First-principles data

## MgCs₂I₂Br₂ (#139)
r2SCAN+D3(BJ)-ATM results
formation enthalpy: -1.95 eV/atom